Simulation summary

RPBE ΔSCF on r2SCAN+rVV10 geometries run on clean Mo(110), surface Mo atom (bonded to 10 Mo, and to Al of the adsorbate; level with the adsorbate-free surface's top heavy atom) beside reacted AlMe2Cl (split into C2H6Al (on Mo) and Cl (on Mo)), surface concentration Γ = 0.89 nm⁻² (remark: its lab check passed, but had no case like this; other products may be lower) finished: EB(Mo 3d5/2) (EF = 0, calibrated to one experimental line) = 227.61 eV, Mo 3d5/2 BE shift from the substrate signal = -0.29 eV